Calculated properties

We ran HSE06 hybrid DFT on O-vacancy defect in low-density a-InGaZnO4 (4.75 g cm⁻³) (168-atom sample no. 1, Fermi level at the conduction band minimum, against ½O2) (remark: a learned potential made the glass; not checked against measurements) and found that its site-minimum formation energy, charge +2 is 2.85 eV and its site-minimum formation energy, charge 0 is 2.32 eV.